First-principles data

PbWO4 in I4_1/amd
functional: r²SCAN+rVV10
density: 7.38 g/cm³
cohesive energy: 5.85 eV/atom
lab value: PbWO4 (stolzite (scheelite type), I41/a): density = 8.411 g/cm³ (298 K, X-ray density, X-ray diffraction)

AgScTe2 in R-3m
functional: r²SCAN+rVV10
density: 6.41 g/cm³
energy above competing phases: 62 meV/atom
cohesive energy: 3.97 eV/atom

ThPdIn in P-62m
functional: r²SCAN+rVV10
density: 10.91 g/cm³
energy above competing phases: -65 meV/atom
cohesive energy: 5.29 eV/atom
states at Fermi level: 0.49 per eV per atom

NaTaSeF4 in Pm
functional: r²SCAN+rVV10
density: 4.84 g/cm³
cohesive energy: 5.05 eV/atom

PbMgS2 in R-3m
functional: r²SCAN
density: 5.55 g/cm³
energy above competing phases: 67 meV/atom

NaGeH(OH) in R-3m
functional: r²SCAN+rVV10
density: 2.76 g/cm³
energy above competing phases: 80 meV/atom
cohesive energy: 3.35 eV/atom

CrSe in P4_2/mmc
functional: r²SCAN+rVV10
density: 4.63 g/cm³
energy above competing phases: 188 meV/atom
cohesive energy: 3.76 eV/atom
lab value: CrSe (hexagonal, P63/mmc): density = 6.1 g/cm³ (298 K)

TlAuCl4 in C2/m
functional: r²SCAN+rVV10
density: 5.46 g/cm³
energy above competing phases: 27 meV/atom
cohesive energy: 2.67 eV/atom

willemite (Zn2SiO4)
functional: r²SCAN
density: 4.26 g/cm³
energy above competing phases: -33 meV/atom
cohesive energy: 4.97 eV/atom
lab value: density = 4 g/cm³ (willemite, specific gravity of mineral)

BaMg4Si2 in P4_2/mnm
functional: r²SCAN
density: 2.90 g/cm³
energy above competing phases: 54 meV/atom
cohesive energy: 2.85 eV/atom
states at Fermi level: 0.35 per eV per atom

ScSeI in Pmmn
functional: r²SCAN+D4
density: 4.42 g/cm³
energy above competing phases: -4 meV/atom

LiIn5Te8 in P-42m
functional: r²SCAN+rVV10
density: 5.44 g/cm³
energy above competing phases: 6 meV/atom
cohesive energy: 3.00 eV/atom